First-principles data

formula	symmetry	functional	result
Zr$_2$Pd$_5$Pt$_5$ intermetallic	C2/m	DFT-r2SCAN	bare intraband plasma frequency ħω_p 3.28 eV; smallest principal Drude plasma energy ħω_p 3.02 eV; energy of the lowest-lying plasmon 22.35 eV; opaque-surface solar absorptance α$_{sol}$ 39 %; T$_{vis}$ of a 10 nm film 16 %; bandwidth of hyperbolic dispersion 0.00 eV
cesium potassium thorium bromide CsKThBr$_6$	P$\bar{3}$1c	r2SCAN+rVV10 shifted to the HSE06 gap	ordinary index n$_o$ at 589 nm (E ⊥ c) 1.69; refractive index along the c axis at 589 nm 1.68
potassium barium cadmium oxide K$_2$BaCd$_2$O$_4$	C2/m	DFT-r2SCAN	energy above the hull (EAH) 16 meV/atom; cohesive energy E$_c$ 3.53 eV atom⁻¹; ρ$_{calc}$ 4.68 g/cm³
nickel iridium indium boride NiIr$_2$InB	P4/mmm	DFT-r2SCAN	Im ε$_{inter}$ at ħω = 0.5 eV 44; Im ε$_{inter}$ at ħω = 0.75 eV 41; Im ε$_{inter}$ at ħω = 1 eV 34; Im ε$_{inter}$ at ħω = 1.25 eV 31; Im ε$_{inter}$ at ħω = 1.5 eV 24; Im ε$_{inter}$ at ħω = 2 eV 18